Calculated properties

monoclinic IGZO (No. 10), mercury replacing gallium (Hg(Ga)), chemically ordered cations, lowest-energy relaxed structure in each charge state by HSE06 hybrid DFT (remark: not checked against measurements) -> P_min (q = +1, E_F at VBM), lowest principal value of the elastic dipole tensor P_ij (P > 0 for expansion) 11.4 eV, intermediate principal value of the elastic dipole tensor (positive = expansive) for charge state +1, Fermi level at the VBM 12.4 eV, P_1 in the +1 charge state for E_F = E_v (elastic dipole principal values ordered P_1 ≥ P_2 ≥ P_3, positive for dilatation of the crystal) 13.7 eV
cubic diamond (carbon), hydrogen in an interstitial position adjacent to substitutional germanium (H(i)–Ge(C)), lowest-energy structure taken separately for each charge by DD-r²SCAN -> P_min (q = +1, E_F at VBM), lowest principal value of the elastic dipole tensor P_ij (P > 0 for expansion) 36.5 eV, intermediate principal value of the elastic dipole tensor (positive = expansive) for charge state +1, Fermi level at the VBM 37.1 eV, P_1 in the +1 charge state for E_F = E_v (elastic dipole principal values ordered P_1 ≥ P_2 ≥ P_3, positive for dilatation of the crystal) 58.2 eV
c-silicon, cobalt in an interstitial position adjacent to substitutional boron (Co(i)–B(Si)), lowest-energy structure taken separately for each charge by HSE06 hybrid DFT -> lowest principal value of the force dipole tensor at defect charge q = 0 (positive when it dilates the crystal) -10.1 eV, P_2 (q = 0), elastic dipole tensor eigenvalue with P_1 ≤ P_2 ≤ P_3 (positive for expansion) -6.8 eV, elastic dipole tensor, max. principal value (q = 0, > 0 for expansion) -6.8 eV
hexagonal lanthanum oxide, aluminum replacing lanthanum (Al(La)), lowest-energy structure taken separately for each charge by r2SCAN meta-GGA (remark: the supercell may bias an open shell's anisotropy; unreliable, as a carrier is only weakly bound; not checked against measurements) -> P_min (q = -1, E_F at VBM), lowest principal value of the elastic dipole tensor P_ij (P > 0 for expansion) -7.1 eV, intermediate principal value of the elastic dipole tensor (positive = expansive) for charge state -1, Fermi level at the VBM -6.2 eV, P_1 in the -1 charge state for E_F = E_v (elastic dipole principal values ordered P_1 ≥ P_2 ≥ P_3, positive for dilatation of the crystal) 0.8 eV
zircon-type hafnium silicate, tin replacing hafnium (Sn(Hf)), lowest-energy structure taken separately for each charge by HSE06 hybrid DFT (remark: not checked against measurements) -> P_min (q = -2, E_F at VBM), lowest principal value of the elastic dipole tensor P_ij (P > 0 for expansion) 26.5 eV, intermediate principal value of the elastic dipole tensor (positive = expansive) for charge state -2, Fermi level at the VBM 26.5 eV, P_1 in the -2 charge state for E_F = E_v (elastic dipole principal values ordered P_1 ≥ P_2 ≥ P_3, positive for dilatation of the crystal) 29.7 eV
HfZrO4 (Pc), F on O's site next to interstitial H, an ordered alloy, in its lowest form at each charge by DD-r²SCAN (remark: not checked against measurements) -> P_min (q = -2, E_F at VBM), lowest principal value of the elastic dipole tensor P_ij (P > 0 for expansion) 0.0 eV, intermediate principal value of the elastic dipole tensor (positive = expansive) for charge state -2, Fermi level at the VBM 9.9 eV, P_1 in the -2 charge state for E_F = E_v (elastic dipole principal values ordered P_1 ≥ P_2 ≥ P_3, positive for dilatation of the crystal) 19.6 eV
zinc-blende indium phosphide (No. 216), phosphorus self-interstitial (P(i)), lowest-energy structure taken separately for each charge by DD-r²SCAN -> lowest principal value of the force dipole tensor at defect charge q = 0 (positive when it dilates the crystal) 5.8 eV, P_2 (q = 0), elastic dipole tensor eigenvalue with P_1 ≤ P_2 ≤ P_3 (positive for expansion) 8.8 eV, elastic dipole tensor, max. principal value (q = 0, > 0 for expansion) 16.6 eV
α-titanium (No. 194), substitutional ruthenium (Ru(Ti)) by r2SCAN meta-GGA (remark: the same calculation in PBEsol missed its lab check) -> algebraically smallest eigenvalue of P_ij, the elastic dipole tensor (positive if the crystal expands) -8.0 eV, intermediate eigenvalue of the elastic dipole tensor (positive for lattice expansion) -4.7 eV, maximum eigenvalue of the elastic dipole tensor P_ij (positive = expansive) 2.3 eV
cubic yttrium oxide (No. 206), nitrogen replacing oxygen (N(O)), lowest-energy structure taken separately for each charge by DD-r²SCAN (remark: not checked against measurements) -> P_min (q = -1, E_F at VBM), lowest principal value of the elastic dipole tensor P_ij (P > 0 for expansion) 2.9 eV, intermediate principal value of the elastic dipole tensor (positive = expansive) for charge state -1, Fermi level at the VBM 3.3 eV, P_1 in the -1 charge state for E_F = E_v (elastic dipole principal values ordered P_1 ≥ P_2 ≥ P_3, positive for dilatation of the crystal) 5.5 eV
anatase titanium dioxide, germanium replacing titanium (Ge(Ti)), lowest-energy structure taken separately for each charge by r2SCAN meta-GGA (remark: the supercell may bias an open shell's anisotropy; not checked against measurements) -> P_min (q = +1, E_F at VBM), lowest principal value of the elastic dipole tensor P_ij (P > 0 for expansion) -3.7 eV, intermediate principal value of the elastic dipole tensor (positive = expansive) for charge state +1, Fermi level at the VBM -2.0 eV, P_1 in the +1 charge state for E_F = E_v (elastic dipole principal values ordered P_1 ≥ P_2 ≥ P_3, positive for dilatation of the crystal) -0.3 eV
hcp ruthenium, substitutional tantalum (Ta(Ru)) by RPBE (remark: the same calculation in PBEsol missed its lab check) -> algebraically smallest eigenvalue of P_ij, the elastic dipole tensor (positive if the crystal expands) 7.2 eV, intermediate eigenvalue of the elastic dipole tensor (positive for lattice expansion) 7.2 eV, maximum eigenvalue of the elastic dipole tensor P_ij (positive = expansive) 9.4 eV
fcc iridium, monovacancy adjacent to substitutional vanadium, in the lowest-energy configuration along its migration path by RPBE (remark: a rival form or path lies close; the same calculation in PBEsol missed its lab check) -> algebraically smallest eigenvalue of P_ij, the elastic dipole tensor (positive if the crystal expands) -14.5 eV, intermediate eigenvalue of the elastic dipole tensor (positive for lattice expansion) -14.5 eV, maximum eigenvalue of the elastic dipole tensor P_ij (positive = expansive) -13.7 eV